{"formula": "elementary step HfCl4(ads) + SiI3(ads) → HfCl3(ads) + SiClI3(ads) on Si-terminated HfSi(210) (b < c < a axis setting)", "xc": "harmonic transition-state theory on RPBE//rev-vdW-DF2", "remark": "an adsorbate has partly split; close to its periodic image, so may depend on the cell's size; the barrier may be too low, as DFT didn't follow the whole path; a much lower path may exist", "log10 of the forward rate constant in s⁻¹ at 200 °C, per site at unit coverages": -8.8, "log10 of the forward rate constant in s⁻¹ at 300 °C, per site at unit coverages": -5.1, "log10 of the forward rate constant in s⁻¹ at 400 °C, per site at unit coverages": -2.5}
{"formula": "Ta(CH3)3Cl2* dissociation to Ta(CH2)(CH3)2Cl2* + H* over Si-precovered, Si-terminated TaSi2(10-12) (11.8 adatoms/nm²)", "case": "1.53 nm² cell", "xc": "harmonic transition-state theory on r2SCAN+rVV10//rev-vdW-DF2", "remark": "the same calculation in rev-vdW-DF2 missed its lab check on clean surfaces' barriers; the surface itself rearranges; only an estimate, as no saddle converged; may be too fast, as any rise to the separated fragments isn't counted", "log₁₀ of the forward rate constant kf (s⁻¹) at 200 °C": -0.7, "log₁₀ of the forward rate constant kf (s⁻¹) at 300 °C": 1.4, "log₁₀ of the forward rate constant kf (s⁻¹) at 400 °C": 2.9, "log10 of the probability of reaction per surface impingement from the gas at 300 °C": -10.5}
{"formula": "elementary step Si2H6* → 2 SiH3* on a CoSi(100) slab exposing both Co and Si and precovered with 3.4 CO/nm²", "case": "1.17 nm² cell", "xc": "harmonic transition-state theory on RPBE//rev-vdW-DF2", "remark": "it may split as it lands", "log₁₀ of the forward rate constant kf (s⁻¹) at 200 °C": 5.4, "log₁₀ of the forward rate constant kf (s⁻¹) at 300 °C": 6.5, "log₁₀ of the forward rate constant kf (s⁻¹) at 400 °C": 7.3}
{"formula": "reaction tmm* → CH2C(CH)CH2* + H* on Al-terminated Ni2Al3(10-11)", "case": "tmm: trimethylenemethane", "xc": "harmonic transition-state theory on rev-vdW-DF2", "remark": "this method missed its lab check on barriers", "log₁₀ of the forward rate constant kf (s⁻¹) at 200 °C": -5.5, "log₁₀ of the forward rate constant kf (s⁻¹) at 300 °C": -2.3, "log₁₀ of the forward rate constant kf (s⁻¹) at 400 °C": 0.1, "common logarithm of the rate constant of the back reaction in s⁻¹ per site, at 300 °C and unit coverages": -0.8}
{"formula": "I transfer from adsorbed SiIN(C(CH3)(NCH(CH3)2))(CH(CH3)2) to the Co/Si-terminated CoSi2(110) surface (forming SiN(C(CH3)(NCH(CH3)2))(CH(CH3)2)* and I*)", "xc": "harmonic transition-state theory on rev-vdW-DF2", "remark": "this method missed its lab check on barriers; the barrier may be too low, as DFT didn't follow the whole path", "log₁₀ of the forward rate constant kf (s⁻¹) at 200 °C": 10.5, "log₁₀ of the forward rate constant kf (s⁻¹) at 300 °C": 10.9, "log₁₀ of the forward rate constant kf (s⁻¹) at 400 °C": 11.2, "common logarithm of the rate constant of the back reaction in s⁻¹ per site, at 300 °C and unit coverages": 2.2}
{"formula": "SiBr3I* → SiBr3* + I* on the Si-terminated Mo5Si3(110) surface", "xc": "harmonic transition-state theory on rev-vdW-DF2", "remark": "this method missed its lab check on barriers; DFT didn't follow the whole path", "log₁₀ of the forward rate constant kf (s⁻¹) at 200 °C": 11.5, "log₁₀ of the forward rate constant kf (s⁻¹) at 300 °C": 11.7, "log₁₀ of the forward rate constant kf (s⁻¹) at 400 °C": 11.8, "common logarithm of the rate constant of the back reaction in s⁻¹ per site, at 300 °C and unit coverages": -5.1, "log10 of the probability of reaction per surface impingement from the gas at 300 °C": 0.0}
{"formula": "the reaction SiH2I2* → SiHI2* + H* on Ru/Si-terminated CsCl-type RuSi(110) precovered with 12.3 O per nm²", "case": "0.97 nm² cell", "xc": "harmonic transition-state theory on RPBE//rev-vdW-DF2", "remark": "the surface itself rearranges; the layer rearranges into a lower form than its reference; it may split as it lands; the layer has a lower arrangement that the search missed; counts from the reactant's rearranged layer; the search may have missed a lower arrangement of the layer; may include a further rebuilding of the surface; the reactant is unbound in this method, so this means little", "log₁₀ of the forward rate constant kf (s⁻¹) at 200 °C": -1.1, "log₁₀ of the forward rate constant kf (s⁻¹) at 300 °C": 1.2, "log₁₀ of the forward rate constant kf (s⁻¹) at 400 °C": 2.9}
{"formula": "NH3* + F* → NH2* + HF* on Al-terminated D0₂₃-ZrAl3(110)", "xc": "harmonic transition-state theory on rev-vdW-DF2", "remark": "this method missed its lab check on barriers; a lower minimum lies just before the saddle", "log10 of the forward rate constant in s⁻¹ at 200 °C, per site at unit coverages": -4.0, "log10 of the forward rate constant in s⁻¹ at 300 °C, per site at unit coverages": -1.2, "log10 of the forward rate constant in s⁻¹ at 400 °C, per site at unit coverages": 0.8}
{"formula": "the reaction Sc(N(CH3)2)2* → Sc(N(CH3)2)* + N(CH3)2* on Sc/Si-terminated ScSi(010) (axes c < a < b)", "xc": "harmonic transition-state theory on rev-vdW-DF2", "remark": "this method missed its lab check on barriers; the saddle has no imaginary mode on a rigid slab", "log₁₀ of the forward rate constant kf (s⁻¹) at 200 °C": 1.4, "log₁₀ of the forward rate constant kf (s⁻¹) at 300 °C": 3.5, "log₁₀ of the forward rate constant kf (s⁻¹) at 400 °C": 5.0, "common logarithm of the rate constant of the back reaction in s⁻¹ per site, at 300 °C and unit coverages": 11.1}
{"formula": "dissociation of adsorbed Si3H8 into adsorbed SiH3SiH2 and SiH3 on the Si-terminated (112) surface of tetragonal MoSi2 carrying 2.4 (CH3)3CN per nm²", "case": "1.65 nm² cell", "xc": "harmonic transition-state theory on optB88-vdW//rev-vdW-DF2", "remark": "the same calculation in rev-vdW-DF2 missed its lab check on clean surfaces' barriers; the barrier may be too high, as the path starts above the reactants' lowest state; the layer rearranges into a higher form than its reference, and a lower one may exist; only an estimate, as no saddle converged", "log₁₀ of the forward rate constant kf (s⁻¹) at 200 °C": -4.4, "log₁₀ of the forward rate constant kf (s⁻¹) at 300 °C": -1.6, "log₁₀ of the forward rate constant kf (s⁻¹) at 400 °C": 0.4, "common logarithm of the rate constant of the back reaction in s⁻¹ per site, at 300 °C and unit coverages": -4.7, "log10 of the probability of reaction per impinging gas molecule at 300 °C, provided the layer does not block it": -13.5}
{"formula": "reaction Ir(cod)(Cp)* → Ir(cod)* + (Cp)* on Ir(111) precovered with 7.4 O per nm²", "case": "1.61 nm² cell, cod: 1,5-cyclooctadiene", "xc": "harmonic transition-state theory on r2SCAN+rVV10//rev-vdW-DF2", "remark": "the same calculation in rev-vdW-DF2 missed its lab check on clean surfaces' barriers; DFT didn't follow the whole path; may be too fast, as any rise to the separated fragments isn't counted", "log₁₀ of the forward rate constant kf (s⁻¹) at 200 °C": -6.4, "log₁₀ of the forward rate constant kf (s⁻¹) at 300 °C": -2.9, "log₁₀ of the forward rate constant kf (s⁻¹) at 400 °C": -0.4}
{"formula": "reaction MoH2Cp2* → MoH2(Cp)* + (Cp)* on Mo(321) precovered with 6.6 CO per nm²", "case": "1.67 nm² cell", "xc": "harmonic transition-state theory on rev-vdW-DF2", "remark": "this method missed its lab check on clean surfaces' barriers; an adsorbate's ring lies on the surface, and has nearly left its metal; the barrier may be too high, as the path starts above the reactants' lowest state; may be too fast, as any rise to the separated fragments isn't counted", "log₁₀ of the forward rate constant kf (s⁻¹) at 200 °C": 7.6, "log₁₀ of the forward rate constant kf (s⁻¹) at 300 °C": 8.5, "log₁₀ of the forward rate constant kf (s⁻¹) at 400 °C": 9.2}